First-principles data

formula & symmetry & method & result \\
\hline
Al2As3BiGa2 & Cmm2 & GFN1-xTB (tight binding) & shear modulus (Hill average) 20.72 GPa; Young's modulus (Hill average) 54.42 GPa; Poisson's ratio (Hill average) 0.313; longitudinal speed of sound in a polycrystal 3.916 km/s; transverse speed of sound in a polycrystal 2.042 km/s; elastic Debye temperature 229.0 K \\
ordered Hf0.75Zr0.25Cl2 & R3m & PET-OMat-S+D3(BJ) (machine-learned potential) & shear modulus (Hill average) 23.15 GPa; Young's modulus (Hill average) 56.82 GPa; elastic constant C11 148.5 GPa; elastic constant C12 15.53 GPa; elastic constant C13 9.29 GPa; elastic constant C33 30.22 GPa \\
CoNi2 & I4/mmm & SevenNet-0 (machine-learned potential) & shear modulus (Hill average) 72.78 GPa; Young's modulus (Hill average) 194.7 GPa; elastic constant C11 316.2 GPa; elastic constant C12 111.5 GPa; elastic constant C13 171.3 GPa; elastic constant C33 258.3 GPa \\
BaSrInAsO6 & F-43m & PBEsol & shear modulus (Hill average) 87.31 GPa; Young's modulus (Hill average) 220.2 GPa; elastic constant C11 276.8 GPa; elastic constant C12 91.67 GPa; elastic constant C44 83.98 GPa \\
ScW5 & Cmmm & PET-MAD-S 1.6 (machine-learned potential) & shear modulus (Hill average) 112.0 GPa; Young's modulus (Hill average) 284.4 GPa; Poisson's ratio (Hill average) 0.269; longitudinal speed of sound in a polycrystal 4.678 km/s; transverse speed of sound in a polycrystal 2.629 km/s; elastic Debye temperature 342.4 K \\
MoPtNi2 & I-4m2 & MACE-MPA-0 (machine-learned potential) & shear modulus (Hill average) 105.2 GPa; Young's modulus (Hill average) 279.6 GPa; elastic constant C11 348.8 GPa; elastic constant C12 234.3 GPa; elastic constant C13 216.3 GPa; elastic constant C33 421.6 GPa \\
Hf2GeSiO8 & Cmm2 & MACE-MPA-0 (machine-learned potential) & shear modulus (Hill average) 118.0 GPa; Young's modulus (Hill average) 297.8 GPa; Poisson's ratio (Hill average) 0.261; longitudinal speed of sound in a polycrystal 6.915 km/s; transverse speed of sound in a polycrystal 3.930 km/s; elastic Debye temperature 592.1 K \\
CO3Zr4 & Pm-3m & MACE-MPA-0 (machine-learned potential) & shear modulus (Hill average) 82.21 GPa; Young's modulus (Hill average) 222.2 GPa; highest zone-centre vibration of the computed cell 381.5 cm⁻¹; Poisson's ratio (Hill average) 0.351; longitudinal speed of sound in a polycrystal 7.128 km/s; transverse speed of sound in a polycrystal 3.413 km/s \\
MoNb2Ti & Fm-3m & SevenNet-0 (machine-learned potential) & shear modulus (Hill average) 7.48 GPa; Young's modulus (Hill average) 22.13 GPa; elastic constant C11 210.9 GPa; elastic constant C12 161.7 GPa; elastic constant C44 2.36 GPa; Poisson's ratio (Hill average) 0.479 \\
BaF8Ra3 & Pm-3m & PET-MAD-S 1.6+D3(BJ) (machine-learned potential) & shear modulus (Hill average) 22.99 GPa; Young's modulus (Hill average) 60.28 GPa; highest zone-centre vibration of the computed cell 270.3 cm⁻¹; energy of mixing from RaF2 and BaF2 in the Fm-3m structure -10.14 meV/atom; Poisson's ratio (Hill average) 0.311; longitudinal speed of sound in a polycrystal 3.678 km/s \\
ordered AlP0.4As0.6 & I-4m2 & GFN1-xTB (tight binding) & shear modulus (Hill average) 31.72 GPa; Young's modulus (Hill average) 82.46 GPa; elastic constant C11 118.8 GPa; elastic constant C12 31.72 GPa; elastic constant C13 55.09 GPa; elastic constant C33 96.17 GPa \\
AlCoCuW & P4mm & PET-OMat-S (machine-learned potential) & shear modulus (Hill average) 76.35 GPa; Young's modulus (Hill average) 201.4 GPa; Poisson's ratio (Hill average) 0.319; longitudinal speed of sound in a polycrystal 5.189 km/s; transverse speed of sound in a polycrystal 2.676 km/s; elastic Debye temperature 379.6 K \\